Computed values

AgCu5 (P-3m1, No. 164) was studied in GGA-PBEsol, where its density of states within about 0.2 eV of the Fermi energy equals 0.295 states/eV per atom.
Within HSE06 hybrid DFT, SnReS4 (C2/m, No. 12) (at 4 gigapascals) is found to have a density of states within about 0.2 eV of the Fermi energy of 0.311 states/eV per atom, a degree of spin polarisation around EF of 1.34 % and a max. atomic spin moment ms of 0.999 μB.